DFT results

crystal & space group & case & functional & remark & surface energy γ [J/m^2] \\
\hline
FePd2Au & P4/mmm & (110) surface, 5.9 Å film & HSE12s & doubtful: it includes the strain energy of another functional's geometry & 1.24 \\